Simulation summary

Crystal  Space group  Case  Method  Result
Ca4ClIN2 (11-20) surface  R-3m  9.2 Å thick film  PET-OMAD-S (machine-learned potential)  E_surf 0.8 J m-2
RuIrCu2Al8  C222  neutral Cu vacancy (next to 8 Al and 2 Ru), 36-atom cell  HISS  average DOS within approximately ±0.4 eV of the Fermi level 0.291 states/eV per atom